Simulation summary

## RbTlO2 (rubidium thallium oxide) (No. 166)
r2SCAN results
formation energy: -1.1 eV per atom